{"compound": "ThTaN3(100) slab", "space_group": "Pnma, No. 62", "method": "DFT-r2SCAN", "surface energy [J/m2]": 1.46}